[PBEsol on HSE06 geometries] wurtzite AlN (P6_3mc), Hf_Al-V_N associate, charge -1, spin 1/2, about C1 symmetry, nucleus: N with 4 Al at 1.87 to 1.96 Å, 3.53 Å from the atom with the most spin, mean of 2 alike: isotropic ¹⁴N hyperfine coupling a = 23.3 MHz, axial ¹⁴N hyperfine coupling b (A∥ = a + 2b) = 2.47 MHz, quadrupole coupling eQVzz/h of ¹⁴N = -0.23 MHz, net spin on the atom (in its Voronoi cell) = 0.060 electrons
[DD-PBE0 on HSE06 geometries] hexagonal BN, Al_B-Be_B associate, at the measured lattice, charge 0, spin 1/2, about C1 symmetry, nucleus: N with 2 B at 1.42 Å and 1 Al at 1.77 Å, 2.7 Å from the atom with the most spin: isotropic ¹⁴N hyperfine coupling a = 7.03 MHz, axial ¹⁴N hyperfine coupling b (A∥ = a + 2b) = 3.10 MHz, quadrupole coupling eQVzz/h of ¹⁴N = -1.65 MHz, net spin on the atom (in its Voronoi cell) = 0.051 electrons